Calculated properties

formula  case  method  remark  1σ width of the In 3d core-level shift (CLS) distribution for the 38 sites where that species is In [eV]
low-density a-InGaZnO4 model with ρ = 5.53 g·cm⁻³  metal with a share of the trapped electrons at interstitial H (charge -1; with two electrons trapped on metals)  LAK ΔSCF on r²SCAN geometries  not checked against measurements; a learned potential made the glass; some sites may ionize in a larger cell; some sites aren't minima in HSE06; most sites include a lasting rearrangement of the glass; most sites are probably less stable than at charge +1  0.27